According to HISS+SOC, Zr2PtIr3Si4 (P-4m2) has a calculated VBM–CBM gap of 0.00 eV. At the HSE06+D3 level, Kr (Fm-3m) shows a calculated VBM–CBM gap of 8.65 eV. In the lab, Kr (solid, Fm-3m) shows a band gap of 11.61 eV. At the DFT-HSE06 level, tetragonal Na₄TeO₅ (#79) ((110)-plane biaxial strain: +0.5%) shows a calculated VBM–CBM gap of 3.57 eV. At the MS0 level, rhombohedral SrPb₂Br₆ (#166) (cell parameters taken from CaPb₂Br₆) shows a calculated VBM–CBM gap of 3.04 eV.